Simulation summary

| Crystal | Symmetry | measured | Functional | Result |
|---|---|---|---|---|
| LaCu6Al6 | Immm | - | r²SCAN | Fermi-level DOS projected onto La 5d orbitals (per eV per La atom) 0.53; Fermi-level DOS projected onto La 4f orbitals (per eV per La atom) 0.066; Fermi-level DOS projected onto Cu 3d orbitals (per eV per Cu atom) 0.081; Fermi-level DOS projected onto Al 3p orbitals (per eV per Al atom) 0.25 |
| Ca2Fe2O7 | Fd-3m | - | r2SCAN+U | solar absorptance of an opaque sample 59 %; visible light transmission (VLT) through a 10 nm film 38 %; mean imaginary part of the interband dielectric function from 800 to 2500 nm 13 |
| La2MnAgC | P4/mmm | - | r²SCAN | magnetization M 0.0 Bohr magnetons per atom |
| Rb3MgCd2F9 | P-3m1 | - | HSE | computed E_g (direct) 6.48 eV; computed electronic band gap E_g with SOC included 6.39 eV |
| Ba3Gd2O7 | I4/mmm | - | r²SCAN | real part of the relative permittivity at 633 nm -0.62; Im(ε) at 633 nm 0.78 |
| Au4InGa2 | R-3m | - | r²SCAN | spectral reflectance R(λ) at 450 nm 81 %; spectral reflectance R(λ) at 550 nm 79 %; spectral reflectance R(λ) at 633 nm 80 %; spectral reflectance R(λ) at 650 nm 80 % |
| Sr4Ca4CuCo7O24 | Cm | - | HSE | computed energy band gap 0.0 eV |
| Na2YInO4 | P2/m | - | r²SCAN | convex hull distance ΔE_hull 33 meV atom⁻¹; E_coh 4.94 eV atom⁻¹; theoretical density 4.98 g/cc |
| (NH4)2RuCl6 | Fm-3m | - | HSE | computed energy band gap 1.6 eV |
| NiTiTaO6 | P42nm | - | r2SCAN+U | 3d orbital population per Ni atom (occupied states) 8.0; nickel 3d band centre (filled states only, valence band top at zero) -3.39 eV; 3d orbital population per Ti atom (occupied states) 1.8; titanium 3d band centre (filled states only, valence band top at zero) -3.52 eV; 5d orbital population per Ta atom (occupied states) 2.3; tantalum 5d band centre (filled states only, valence band top at zero) -4.10 eV |
| Cs3BaNi2F9 | P-3m1 | - | r2SCAN+U shifted to the HSE06 gap | n_∞ 1.58; electronic contribution to the dielectric constant 2.48; n(589 nm) 1.59; zero-frequency electronic birefringence Δn(0) 0.003; Δn at 589 nm 0.004; Abbe value 74 |
| La2Ru3PtGe4 | P-4m2 | - | r²SCAN | average Bader volume per La atom 21.2 Å3; average Bader volume per Ru atom 18.8 Å3; average Bader volume per Pt atom 21.9 Å3; average Bader volume per Ge atom 17.1 Å3 |
| LuBiO2 | R-3m | - | r²SCAN | elastic stiffness C11 206 GPa; elastic stiffness C12 77.0 GPa; elastic stiffness C13 63.6 GPa; elastic stiffness C33 277 GPa; elastic stiffness C44 21.1 GPa; elastic stiffness C14 -3.7 GPa |
| Na2NpO4 | Pbam | formation enthalpy -1763.8 kJ/mol (α, 298.15 K) | r²SCAN | formation energy from the elements -2.7 eV atom⁻¹ |
| Pb3Zn3V2PoO14 | P321 | - | r²SCAN | 6s orbital population per Pb atom (occupied states) 1.9; lead 6s band centre (filled states only, valence band top at zero) -5.15 eV; 6p orbital population per Pb atom (occupied states) 0.8; lead 6p band centre (filled states only, valence band top at zero) -2.67 eV; 3d orbital population per Zn atom (occupied states) 9.9; zinc 3d band centre (filled states only, valence band top at zero) -4.08 eV |
| SrZr4N6 | Cmcm | - | HSE | computed energy band gap 1.4 eV |
| FrSF5 | Pnma | - | r²SCAN | 3p orbital population per S atom (occupied states) 1.8; sulfur 3p band centre (filled states only, valence band top at zero) -6.21 eV; 2p orbital population per F atom (occupied states) 5.4; fluorine 2p band centre (filled states only, valence band top at zero) -3.64 eV |
| TlHgRu2O8 | C2/m | - | r²SCAN | effective mass of electrons 2.70 m_e |
| Rb2TlTcI8 | P2/m | - | r2SCAN+rVV10 | technetium 4d band centre (filled states only, valence band top at zero) -2.99 eV; 5p orbital population per I atom (occupied states) 5.3; iodine 5p band centre (filled states only, valence band top at zero) -2.03 eV |
| LaPd10Cu2 | Fmmm | - | r²SCAN | real part of the relative permittivity at 633 nm -3.0; Im(ε) at 633 nm 20 |
| CaAg2GaF8 | P2/m | - | r²SCAN | average Bader volume per Ag atom 17.2 Å3; average Bader volume per Ca atom 12.5 Å3; average Bader volume per Ga atom 6.6 Å3; average Bader volume per F atom 14.8 Å3 |
| Fe3Pd4Cu | P4/mmm | - | r²SCAN | ħω_p 6.36 eV; root-mean-square Fermi velocity 5.98 ×10⁵ m/s; electrical resistivity times electron MFP 8.89 ×10⁻¹⁶ Ω m²; minimum plasma frequency 5.97 eV; plasma frequency along the direction where it is highest 6.54 eV; ρλ product along the best axis 7.50 ×10⁻¹⁶ Ω m² |
| Tl2GeSe2S | C2/m | - | r2SCAN+rVV10 | effective mass of electrons 0.51 m_e |
| SrNb2O4 | Pbcm | - | r²SCAN | elastic stiffness C11 352 GPa; elastic stiffness C12 59.8 GPa; elastic stiffness C13 115 GPa; elastic stiffness C22 302 GPa; elastic stiffness C23 53.9 GPa; elastic stiffness C33 346 GPa |